DFT results

Calculations on the reaction Se-Se + HCl → Se-Cl + H-Se of one molecule with one Se-Se bond in amorphous phase of GeSe2 (at one 2.35 Å bond picked as typical, with the attacked Se bonded to 1 Se and 1 Ge, and the leaving Se to 1 Se and 1 Ge at an angle of 96° to the bond, in the product) with r2SCAN+rVV10 (remark: a learned potential made the glass; the attacked bond doesn't fully break) yield a Bader charge of the attacked Se of 0.00 e, a Bader charge of the leaving Se of -0.08 e, a Bader charge of the molecule's Cl of -0.46 e and a Bader charge of the transferred H of -0.03 e.